{"formula": "interstitial N at the coincidence interface of Si-terminated CoSi2(111) with two sheets of graphene", "case": "one solute atom per 1.10 nm², matched at 3:7 surface cells, rotated by 10.9°, graphene strained by 0.1% and 0.1%", "xc": "RPBE+D4", "remark": "the same calculation in r2SCAN missed its lab check; an idealized interface, with no sites tried inside the graphene", "ΔW_sep per solute atom (Rice-Wang), solute on the CoSi2 fracture surface, negative for embrittlement [eV]": 0.09}
{"formula": "Al(CH3)3* → Al(CH3)2* + CH3* on the Al/Sc-terminated Al3Sc(111) surface with 16.4 preadsorbed Al atoms/nm²", "case": "1.16 nm² cell", "xc": "harmonic transition-state theory on rev-vdW-DF2", "remark": "this method missed its lab check on clean surfaces' barriers; the surface itself rearranges; an adsorbed state may be short-lived; only an estimate, as no saddle converged", "decadic logarithm of the forward rate coefficient in s⁻¹ at 200 °C": 12.7, "decadic logarithm of the forward rate coefficient in s⁻¹ at 300 °C": 12.8, "decadic logarithm of the forward rate coefficient in s⁻¹ at 400 °C": 12.8}
{"formula": "Co(SiH3)⁻ formation from gaseous Co(SiH3)(CO) by electron-induced dipolar dissociation with loss of CO⁺", "xc": "B2GP-PLYP-D3(BJ)//ωB97X-D3(BJ)", "remark": "not checked against measurements; the double hybrid and the other functionals disagree; a ground state's spin is unsure; an electronic state is unsure", "thermochemical threshold at 0 K [eV]": 15.36}
{"formula": "BuNH2 adsorbed on hydroxylated anatase TiO2(001), with 4.7 terminal OH per nm²", "case": "coverage 0.78 per nm², intact", "xc": "rev-vdW-DF2//r²SCAN+rVV10", "remark": "not checked against measurements; the real surface's reconstruction is left out; at best metastable, as a reacted form is lower in r2SCAN+rVV10", "adsorption energy E_ads (negative = exothermic) [eV]": -1.07}